product complex of the gas-phase ligand exchange ScCp3 + AlCl3 → ScCp2Cl + AlCpCl2, spin-zero state | ωB97X-D3(BJ) | distance between the Sc and C atoms whose bond is broken in the reaction: 4.85 Å | bond order (Mayer) of the Sc–C bond broken on going from reactants to products: 0.00 | distance between the Al and Cl atoms whose bond is broken in the reaction: 2.29 Å | bond order (Mayer) of the Al–Cl bond broken on going from reactants to products: 0.63 | r(Sc–Cl) for the bond made in the reaction: 2.57 Å | Mayer bond index of the Sc-Cl bond that the reaction creates: 0.56